Computed values

SrPd$_{2}$Ag$_{3}$ in P6/mmm, hexagonal
functional: DFT-r2SCAN
volume: 20 Å³ per atom

Cu$_{2}$BeSiTe$_{4}$ in I-42m, tetragonal
functional: DFT-HSE06
calculated band gap: 0.8 eV

GeW$_{2}$O$_{8}$ in P2/c, monoclinic, temperature: 300, mass of: Ge, mass: 118.7
functional: Boltzmann equation in the hybrid HSE06, with Ge's mass set to 118.7
mean lattice thermal conductivity at 300 K by the Boltzmann equation in HSE06, with one element's mass changed: 8.00 W/(m K)
lattice thermal conductivity in its best direction at 300 K by the Boltzmann equation in HSE06, with one element's mass changed: 9.44 W/(m K)
lattice thermal conductivity in its worst direction at 300 K by the Boltzmann equation in HSE06, with one element's mass changed: 6.97 W/(m K)
ratio of the best direction's lattice thermal conductivity to the worst's at 300 K by the Boltzmann equation in HSE06, with one element's mass changed: 1.35
mean lattice thermal conductivity with one isotope of each element at 300 K by the Boltzmann equation in HSE06, with one element's mass changed: 8.06 W/(m K)
mean width of the phonons, as a share of their frequency, at 300 K by the Boltzmann equation in HSE06, with one element's mass changed: 1.60 %

wurtz-stannite Li$_{2}$CdGeO$_{4}$
functional: DFT-HSE06
formation energy: -1.8 eV per atom

Rb$_{2}$AgPS$_{4}$ in P-1, triclinic, element: S
functional: BSE on r²SCAN
depth of the S K edge's first peak under the conduction band by the Bethe-Salpeter equation: 2.3 eV
linear dichroism of the S K edge: 0.70 Mb

(001) ScMn$_{2}$Ga$_{5}$ surface in I4/mmm, tetragonal
functional: DFT-r2SCAN
surface energy: 1.3 J/m²

(113) α-CaSiO$_{3}$ surface in C2/c, monoclinic
functional: r²SCAN+rVV10
remark: may be polar
surface energy: 1.1 J/m²

LuRhO$_{3}$ in Pnma, orthorhombic
functional: DFT-r2SCAN
shear modulus: 77 GPa
Young's modulus: 206 GPa